First-principles data

Within rVV10, chlorine azide (N3Cl) (Cmc2_1) is found to have a lowest optical phonon at the zone centre (negative if imaginary) of 67.17 cm⁻¹.
wurtzite-derived Mg2PN3 was studied in DFT-r2SCAN, where its lowest optical phonon at the zone centre (negative if imaginary) equals 244.1 cm⁻¹, its mean lattice thermal conductivity at 300 K equals 28.40 W/(m K) and its mean lattice thermal conductivity at 300 K with a single isotope of each element equals 29.15 W/(m K).
Within DFT (LDA), Sn2Ge3C (Imm2) is found to have a lowest optical phonon at the zone centre (negative if imaginary) of 47.42 cm⁻¹.
Within MACE-MPA-0 (machine-learned potential), AlB2P2As (Imm2) is found to have a lowest optical phonon at the zone centre (negative if imaginary) of 129.4 cm⁻¹.
Within rVV10, boron(III) bromide (BBr3) (P6_3/m) (external pressure of 2 GPa) is found to have a lowest optical phonon at the zone centre (negative if imaginary) of 44.74 cm⁻¹.
Within HSE06+D3, H3SBr (R3m) (-1.5% uniaxial strain along [1-100]) is found to have a lowest optical phonon at the zone centre (negative if imaginary) of 110.9 cm⁻¹.
Within SevenNet-0+D3(BJ) (machine-learned potential), Mg2MnHgTe4 (P3m1) (in the Mg2CdHgTe4 lattice) is found to have a lowest optical phonon at the zone centre (negative if imaginary) of 17.92 cm⁻¹.
Within DFT-r2SCAN, Zn2TiPbO6 (R3) is found to have a lowest optical phonon at the zone centre (negative if imaginary) of 101.7 cm⁻¹.
Ag2Bi2SeTe3 (C2/m) was studied in DFT-r2SCAN, where its lowest optical phonon at the zone centre (negative if imaginary) equals -28.47 cm⁻¹.
Zr6Ta3Ir2Rh (Cmmm) was studied in DFT-r2SCAN, where its lowest optical phonon at the zone centre (negative if imaginary) equals -32.24 cm⁻¹.
LaNi2Mg (R-3m) was studied in SevenNet-l3i5 (machine-learned potential), where its lowest optical phonon at the zone centre (negative if imaginary) equals 87.65 cm⁻¹.
Within HISS, Rh2AlSi2 (P-3m1) (on the lattice of Ni2AlSi2) is found to have a lowest optical phonon at the zone centre (negative if imaginary) of 210.9 cm⁻¹.
Within DFT-HSE06, Sr3Hg2Mg2P4 (P-3m1) is found to have a lowest optical phonon at the zone centre (negative if imaginary) of 42.50 cm⁻¹.
Within rVV10, 1T-niobium(IV) selenide (P-3m1) is found to have a lowest optical phonon at the zone centre (negative if imaginary) of 139.9 cm⁻¹.
Within PET-OMat-S (machine-learned potential), TiRu2MoN4 (P3m1) is found to have a lowest optical phonon at the zone centre (negative if imaginary) of -116.2 cm⁻¹.
γ-indium(II) selenide was studied in HSE06+D3, where its lowest optical phonon at the zone centre (negative if imaginary) equals 39.68 cm⁻¹.